Computed values

1. single molybdenum adatom on W(110) whose surface layer is a quarter Ge: transition-state theory on r²SCAN+rVV10 (remark: not checked against measurements; the adatom is metastable, as it's lower once it enters or rearranges the surface; the added element's arrangement is assumed; the prefactor is assumed, and may be tenfold off) rate per path of exchange with a surface atom (25 °C) 2.9e+07 s⁻¹, rate per path of exchange with a surface atom (100 °C) 2.7e+08 s⁻¹, rate per path of exchange with a surface atom (250 °C) 3.4e+09 s⁻¹, rate per path of exchange with a surface atom (400 °C) 1.4e+10 s⁻¹
2. lone molybdenum adatom on Mo(211): transition-state theory on RPBE with r²SCAN+rVV10's prefactor (remark: the same calculation in r2SCAN+rVV10 missed its lab check on barriers; the prefactor is assumed, and may be tenfold off) rate per path of exchange with a surface atom (25 °C) 6.9e-07 s⁻¹, rate per path of exchange with a surface atom (100 °C) 0.0038 s⁻¹, rate per path of exchange with a surface atom (250 °C) 71 s⁻¹, rate per path of exchange with a surface atom (400 °C) 17000 s⁻¹
3. a single Ru adatom on Cu(100) under 1.5% of biaxial compression: transition-state theory on r²SCAN+rVV10 (remark: not checked against measurements; the prefactor is assumed, and may be tenfold off) rate per path of exchange with a surface atom (25 °C) 0.00036 s⁻¹, rate per path of exchange with a surface atom (100 °C) 0.59 s⁻¹, rate per path of exchange with a surface atom (250 °C) 2800 s⁻¹, rate per path of exchange with a surface atom (400 °C) 300000 s⁻¹